Simulation summary

Within r2SCAN, a Cu-for-Au substitution (CuAu) in ZrPd₉Au₂ (P4/mmm) (substituted fraction x = 1/4) is found to have a density of electronic states g(E) within roughly 0.4 eV on either side of the Fermi level of 0.794 states/eV per atom.

Within optB88-vdW, a neutral C-on-N antisite defect (CN) (site 4 of 5) in Hf₅TiCN₅ (Pm) (simulation box of 24 atoms) is found to have a density of electronic states g(E) within roughly 0.4 eV on either side of the Fermi level of 0.296 states/eV per atom.

A neutral missing Pd atom (VPd) in Ca₂Pd₂Cu₄P₅ (I4/mmm) (simulation box of 26 atoms) was studied in r2SCAN, where its density of electronic states g(E) within roughly 0.4 eV on either side of the Fermi level equals 0.278 states/eV per atom.

A neutral La-on-Sr antisite defect (LaSr) in SrLaTi₂O₆ (I4̄2m) (simulation box of 40 atoms) was studied in PBEsol+U, where its density of electronic states g(E) within roughly 0.4 eV on either side of the Fermi level equals 0.344 states/eV per atom.

Within PBEsol, a neutral Pt vacancy (next to 8 Ni and 4 Pt) in Fe2Pt5Ni5 (C2/m) (36-atom cell) is found to have a density of electronic states g(E) within roughly 0.4 eV on either side of the Fermi level of 1.222 states/eV per atom, a spin polarization P close to the Fermi level of -34.11 %, a total spin moment per cell of 31.78 Bohr magnetons and a maximum local spin moment of 2.969 Bohr magnetons.

Sc substituting for Hf in HfTaB4 (P6/mmm) (1 in 4) was studied in HSE06, where its density of electronic states g(E) within roughly 0.4 eV on either side of the Fermi level equals 0.178 states/eV per atom.

Pd3Te3Se (Cm) was studied in PBEsol, where its density of electronic states g(E) within roughly 0.4 eV on either side of the Fermi level equals 0.492 states/eV per atom, its G_VRH equals 26.42 GPa, its VRH Young's modulus equals 71.94 GPa, its energy relative to the composition-weighted average of Pd₃Te₄ and Pd₃Se₄ in their C2/m forms equals 8.125 meV per atom, its ν_VRH equals 0.361 and its longitudinal wave velocity of the polycrystalline aggregate equals 3.781 km/s.

Ga substituting for B in TaAlB (C2/c) (1 in 10) was studied in HSE06, where its density of electronic states g(E) within roughly 0.4 eV on either side of the Fermi level equals 0.270 states/eV per atom.

Within r2SCAN, MoAs (P6̄m2) is found to have a density of electronic states g(E) within roughly 0.4 eV on either side of the Fermi level of 0.446 states/eV per atom.

BaAl₂Ge₂ (Fmmm) was studied in HSE06, where its density of electronic states g(E) within roughly 0.4 eV on either side of the Fermi level equals 0.169 states/eV per atom.

A neutral F interstitial defect (Fᵢ) in RuAgBi₂O₆ (R3) (simulation box of 30 atoms) was studied in PBEsol (remark: doubtful: the moment doesn't fit the electron count, so bands are partly filled on this k-mesh), where its density of electronic states g(E) within roughly 0.4 eV on either side of the Fermi level equals 0.454 states/eV per atom, its spin polarization P close to the Fermi level equals -0.91 %, its total spin moment per cell equals 2.62 Bohr magnetons and its maximum local spin moment equals 0.561 Bohr magnetons.

Within PBEsol, a neutral C vacancy (site 1 of 3) in Ge2SiC (Pm) (24-atom cell) is found to have a density of electronic states g(E) within roughly 0.4 eV on either side of the Fermi level of 0.176 states/eV per atom.